r²SCAN+rVV10 predicts that BaSrTaMoO6 in F-43m has an energy of formation of -3.04 eV per atom. HSE06 hybrid DFT gives Tl3ScF6 in Imm2 a computed least direct gap of 4.00 eV. r2SCAN meta-GGA gives Sc2(CN2)3 in C2/m a computed band gap of 3.13 eV. r²SCAN+rVV10 gives HoScO2Cl2 in P21/m a density of 5.33 g/cm³. DD-r²SCANH with spin-orbit coupling predicts that Li2ZrBr4Cl2 in Cc has an excess of the least direct gap over the band gap by DD-r2SCANH of 0.00 eV. r²SCAN+U gives CrAs3O6 in Ima2 a largest atomic moment of 2.39 μB, a magnetisation of 0.00 T and a lead of parallel spins over the best other order of -84 meV per magnetic atom. r2SCAN meta-GGA gives CsVP2S7 in C2 an energy of formation of -0.79 eV per atom. r2SCAN meta-GGA gives (H3O)ZnAsO4 in P1 an energy of formation of -1.25 eV per atom.